Calculated properties

- Cu$_{3}$As$_{2}$O$_{8}$ in P$\bar{1}$, uniaxial strain ε = -1.5% along [100]: HSE (remark: not the ground state) maximum first-shell As–neighbour separation r$_{max}$ 1.715 Å, mean lateral strain ε$_{lat}$ 0.523 %
- Cu$_{4}$As$_{6}$N$_{12}$O in I$\bar{4}$3m: GGA-PBEsol volume 12.8 Å^3/atom
- SiH$_{4}$ in I$\bar{4}$3m, under an applied pressure of 1 GPa: LDA average electron effective mass 0.73 mₑ
- RbAg$_{3}$Br$_{6}$ in Cmmm: WC average DOS within approximately ±0.2 eV of the Fermi level 0.395 states/eV per atom